Simulation summary

A freestanding sheet of Ga1 In1 S2 [R3m, No. 160] (1 ML) was studied in HSE06@PBE (remark: doubtful), where its IP equals 7.06 eV.